HSE predicts that SnSi4Ge11 (Pm) ((010) biaxial strain, ε_∥ = +2%, ε_⊥ = 0) has a calculated energy band gap of 0.50 eV.
GGA-PBE predicts that HgBe3S4 (P3m1) has a calculated energy band gap of 1.04 eV.